Calculated properties

Compound  Space group  Functional  Result
trigonal Ag₃I₂Cl  P3m1  r2SCAN+rVV10 shifted to the HSE06 gap  static index of refraction (electronic only) 2.08; ε_inf 4.35; index of refraction at 589 nm 2.23; optical birefringence (λ → ∞) 0.011; Δn at 589 nm 0.016; photon energy at which the direct absorption coefficient reaches 1 μm⁻¹ 2.21 eV
Y2NiGa3  P3m1  r2SCAN  bare conduction-electron plasma energy Ep 3.03 eV; unscreened plasma energy (minimum over polarisation directions) 2.72 eV; lowest plasmon excitation energy 13.90 eV; solar absorptance of an opaque sample 44 %; visible light transmittance of a 10 nm film 23 %; bandwidth of hyperbolic dispersion 0.00 eV
Nb (columbium)  -  r2SCAN  average net Bader charge per Nb atom 0.00 e
monoclinic Hg₂AsP₂Cl  C2/c  r2SCAN  Cl 3p PDOS per atom integrated over occupied states 5.7; DOS-weighted average of E − E_VBM over occupied Cl 3p states -2.06 eV
monoclinic ZnCoF₅  C2/c  r2SCAN+U shifted to the HSE06 gap  static index of refraction (electronic only) 1.61; ε_inf 2.58; index of refraction at 589 nm 1.64; optical birefringence (λ → ∞) 0.177; Δn at 589 nm 0.208; Abbe value 25
monoclinic Ag₂CuNiF₆  P2₁/c  r2SCAN+U  mean Bader basin volume V_Bader of Ag 17.8 Å³; mean Bader basin volume V_Bader of Cu 8.6 Å³; mean Bader basin volume V_Bader of Ni 8.4 Å³; mean Bader basin volume V_Bader of F 11.6 Å³
orthorhombic LaPd₂Si  Cmcm  r2SCAN  average net Bader charge per La atom 1.52 e; average net Bader charge per Pd atom -0.82 e; average net Bader charge per Si atom 0.12 e
NiAs-type cobalt monoselenide  -  r2SCAN  average net Bader charge per Co atom 0.59 e; average net Bader charge per Se atom -0.59 e